{"compound": "GaNiU", "space_group": "P6̄2m", "method": "PBEsol", "DOS near EF (about ±0.2 eV) [states/eV per atom]": 1.718, "spin polarisation near the Fermi level [%]": 71.78, "Hill shear modulus [GPa]": 50.57, "Hill-averaged Young's modulus [GPa]": 135.2, "elastic constant C11 [GPa]": 174.9, "elastic constant C12 [GPa]": 96.74}
{"compound": "Pt₂CoCr", "space_group": "P4/mmm", "method": "MGGAC", "DOS near EF (about ±0.2 eV) [states/eV per atom]": 0.954, "spin polarisation near the Fermi level [%]": -19.03, "largest local magnetic moment (spin contribution) [μB]": 3.006}
{"compound": "Mn5Fe", "space_group": "Cm", "system": "+1.6% biaxial strain in the (100) plane, other dimensions held", "method": "HSEsol", "DOS near EF (about ±0.2 eV) [states/eV per atom]": 0.835}
{"compound": "Sc2TiO", "space_group": "P63/mmc", "method": "MS2", "DOS near EF (about ±0.2 eV) [states/eV per atom]": 0.777}